Compound, Symmetry, System, Theory, E_vac − E_CBM [eV]
Hf₂CN₄, P-3m1, "(10-11) surface plane, 14.2 Å slab", r²SCAN+D3(BJ)-ATM, 2.7